Calculated properties

a-InGaZnO (In:Ga:Zn = 1:2:1), O atom (bonded to 3 In and 1 Ga; 3.33 Å from the defect) at interstitial H (charge -1; as a hydroxyl; nearest metals In at 2.6 Å, Ga at 2.6 Å, In at 2.6 Å, Ga at 2.9 Å and Ga at 3.3 Å)
functional: r2SCAN
remark: not checked against measurements; a learned potential made the glass; metals trap two of the electrons, and in HSE06 such forms are almost never as stable as charge +1; includes a lasting rearrangement of the glass; without the cell's charged background, about 0.2 eV higher per unit of positive charge; with the core hole its sign may differ
initial-state O 1s binding-energy shift (relative to its element's mean in the defect-free film): 0.23 eV
initial-state O 1s binding-energy shift (relative to the same atom without the defect): 0.09 eV

amorphous HfO2 with 6.7 OH per nm², HfCl4 adsorbed on a full inhibitor layer of ethanol (bound by EtOH + OH* → C2H5O* + H2O; 5.9 per nm²), less one molecule per cell,, 1.19 nm² cell
functional: r²SCAN+rVV10
remark: it binds more strongly between the inhibitors; one patch of a glass that a learned potential made
shortest distance from the molecule's Cl to the surface's Hf: 3.72 Å
height of the precursor's Hf above the undisturbed layer's top heavy atom: -0.6 Å
net Bader charge of the adsorbed molecule: 0.00 e